DFT-r2SCAN run on Cu2TlInSe4 in P2221, 2 + 2 superlattice finished: mean nearest-neighbour (NN) distance of thallium for a coordination number of 4 = 2.713 angstrom